With PET-OMat-S (machine-learned potential), we obtain for cubic strontium nickel molybdate (+2% biaxial (001) strain at constant perpendicular cell length) a strain energy per atom of 9.241 meV per atom and an avg. in-plane stress (+ = tension) of 5.541 GPa.